{"compound": "LaNi2SbN", "space_group": "Cmcm", "system": "(100) surface, 3.8 Å film", "method": "PET-OMat-S (machine-learned potential)", "γ_surf [J/m^2]": 0.9}
{"compound": "Ca2Ga2Sr", "space_group": "P4/mbm", "system": "neutral calcium-on-strontium antisite defect (Ca_Sr), 30-atom simulation cell", "method": "r2SCAN meta-GGA", "DOS near E_F (about ±0.4 eV) [states/eV per atom]": 0.738}
{"compound": "Ag6Al (101) surface", "space_group": "I4/mmm", "system": "8.7-Å-thick slab", "method": "HSE06 hybrid DFT", "remark": "doubtful", "DOS near E_F (about ±0.2 eV) [states/eV per atom]": 0.266}
{"compound": "ordered NaCdAs0.75P0.25", "space_group": "P-43m", "method": "DFT (PBEsol)", "speed of sound (shear waves, polycrystal) [km s⁻¹]": 2.328, "Debye temperature (elastic) [K]": 272.9}